{"formula": "orthorhombic CuS2", "sg": "Pnnm", "xc": "PET-OMat-S (machine-learned potential)", "remark": "doubtful: it includes the strain energy of another functional's geometry", "total energy with respect to the Pa-3 structure [meV atom⁻¹]": -2.42}
{"formula": "PbHg2SeTe2", "sg": "Imm2", "xc": "HSE06@PBE", "computed E_g [eV]": 0.88}